| Compound | Space group | System | Functional | Electron work function [eV] |
|---|---|---|---|---|
| ScTiN2 | C2/m | (101) slab | DFT (r2SCAN) | 2.37 |
| Ta5W4 | I4/mmm | (109) surface | DFT (r2SCAN) | 4.86 |
| Sc4CO | Imma | (100) slab | DFT (r2SCAN) | 3.43 |
| D03 Ta3W | Fm-3m | (110) surface | DFT (r2SCAN) | 4.83 |
| MnCoB | Fmmm | (103) slab | DFT (r2SCAN) | 4.66 |
| Pt6Si5 | P21/m | (103) slab | DFT (r2SCAN) | 4.85 |
| SrNi2As2 | I4/mmm | (102) slab, spin-unpolarized | DFT (r2SCAN) | 4.03 |
| Mn2Ir | Cmmm | (111) slab | DFT (r2SCAN) | 4.25 |
| La2Fe2Co15 | R-3m | (10-11) slab | DFT (r2SCAN) | 3.32 |
| Fe13Si2 | P-1 | (010) slab | DFT (r2SCAN) | 4.29 |
| Ni2Ga | P63/mmc | (10-12) slab, spin-unpolarized | DFT (r2SCAN) | 4.79 |
| NiIr2 | Immm | (001) slab, spin-unpolarized | DFT (r2SCAN) | 4.90 |
| WGeAs | C2/m | (20-1) surface | DFT (r2SCAN) | 4.92 |
| Ti3Sn | Pm-3m | (211) slab | r²SCAN+rVV10 | 4.07 |
| Zr5AlPb2 | I4/mcm | (001) surface | DFT (r2SCAN) | 3.67 |
| Ca2Pd2In | C2/c | (11-3) slab | DFT (r2SCAN) | 3.39 |
| ScZn12 | I4/mmm | (001) slab | DFT (r2SCAN) | 4.33 |
| B2 ScAl | - | (221) slab | r²SCAN+rVV10 | 3.81 |
| VMn2Ge3 | Cmmm | (041) slab | DFT (r2SCAN) | 4.33 |
| TbNiIn2 | Cmcm | (010) slab, spin-unpolarized | r²SCAN+rVV10 | 3.33 |
| TaRu2 | Pnma | (013) slab | r²SCAN+rVV10 | 4.78 |
| La2Rh | R-3m | (0001) surface | DFT (r2SCAN) | 2.55 |
| Zr5Te4 | I4/m | (110) slab | DFT (r2SCAN) | 3.57 |
| Zr2Ta2C3 | C2/m | (201) slab | DFT (r2SCAN) | 3.70 |